Simulation summary

We ran HSE on tetragonal KNaSn2Bi2 in P4mm and found that its bulk modulus is 19 GPa. We ran GGA-PBEsol on hexagonal Hg3STe2 in P63mc and found that its bulk modulus is 45 GPa. We ran PET-OMAD-S (machine-learned potential) on trigonal CuInSe2 in P3m1 and found that its bulk modulus is 56 GPa. Experiment gives CuInSe2 (chalcopyrite, I-42d) a bulk modulus of 62 GPa. When monoclinic AuGeAs2 in C2/m is calculated with GGA-PBEsol, the bulk modulus is 80 GPa.